DFT results

Se₃S₅ in P1, no. 1
functional: HSE06+D3(BJ)
remark: doubtful: it includes the strain energy of another functional's geometry
mixing energy relative to Se and S in the C2221 structure: 27.24 meV/atom